Q: What does PBE+U give for NiLiF4 [Cmmm, no. 65]?
A: The max. atomic spin moment ms is 2.348 Bohr magnetons.

Q: What does r2SCAN give for InCdScO4 [Imma, no. 74]?
A: The hole conductivity effective mass (directional harmonic mean) is 2.363 m0.

Q: What does PBE give for Ni4GeSi3 [R3] (+2.4% uniaxial strain along [1-100], other dimensions held)?
A: The mean density of states in a window of roughly ±0.2 eV centred on EF is 0.395 states/eV per atom, the E_strained − E_unstrained is 4.462 meV/atom and the stress along the uniaxial loading direction (positive for tension) is 5.031 GPa.

Task: estimate the SevenNet-0 (machine-learned potential) result for Zn3V [Pm-3m, no. 221] (-4.5% (001) biaxial strain).
Answer: E_strained − E_unstrained 25.27 meV/atom and half-trace of the in-plane stress tensor (compression negative) -7.092 GPa

Task: estimate the r2SCAN result for AlGa5N4As2 [P3m1, no. 156].
Answer: formation energy per atom -0.33 eV per atom

Q: What does PBEsol give for TaScO4 [P2_1, no. 4] (same cell size and shape as YTaO4)?
A: The calculated minimum direct energy gap is 3.273 eV.

Task: estimate the revTPSS result for TaNbO5 [I4mm] (remark: doubtful: it includes the strain energy of another functional's geometry).
Answer: formation energy per atom -2.53 eV per atom

Q: What does PBEsol give for TaHf3C3Sn [P3m1] (at 6 GPa)?
A: The a-axis length is 3.619 Å, the c lattice constant is 11.18 Å, the theoretical density is 11.41 g cm⁻³, the ⟨dNN⟩ is 2.222 Å and the mean Ta-site bond distance (CN = 7) is 2.628 Å.

Task: estimate the optB88-vdW result for ZrMg4N4 [P-43m, no. 215].
Answer: cell volume per atom 13.7 Å³/atom

Task: estimate the PET-OMat-S (machine-learned potential) result for CuPdCoFe3 [Amm2, no. 38].
Answer: bulk modulus B 145 GPa

Q: What does PBE give for NaInTe2 [I4/mcm]?
A: The electron effective mass m* is 0.23 m0.

Task: estimate the rigid-ion Morse (force field) result for Cu2MgSiO4 [P-3m1] (remark: without LO-TO splitting).
Answer: highest phonon wavenumber at q = 0 (without LO–TO splitting) 1089 cm⁻¹